First-principles data

slab model of the tetragonal Hf0.5Zr0.5O2 (100) surface (P42/nmc, free-standing, 8 cation layers), indices based on a 3.6 × 3.6 × 5.2 Å unit cell, layered Hf/Zr ordering, 1 adsorbed H2O per face, 37 Å² surface cell | r²SCAN+rVV10 (remark: not checked against measurements; it may have no barrier to the lower form; sensitive to the arrangement of H; only metastable) | mean cation–anion bond length in cation layer 7 (numbered from the higher-vacuum-level side): 2.168 angstrom | mean cation–anion bond length in cation layer 8 (numbered from the higher-vacuum-level side): 2.090 angstrom